antifluorite Na2S (space group Fm-3m), +2% biaxial strain in the (001) plane, other dimensions held by DFT (PBEsol) => avg. NN distance r<sub>NN</sub> 2.851 Å, shortest center-to-vertex distance in the S coordination polyhedron 2.851 Å, longest S bond length in the first coordination shell 2.851 Å
Al<sub>3</sub>Lu (space group Pm-3m, No. 221), on the lattice of ScAl3 by DFT (PBEsol) => avg. NN distance r<sub>NN</sub> 2.879 Å, mean distance d<sub>avg</sub> of the 12 nearest atoms from the Lu site 2.879 Å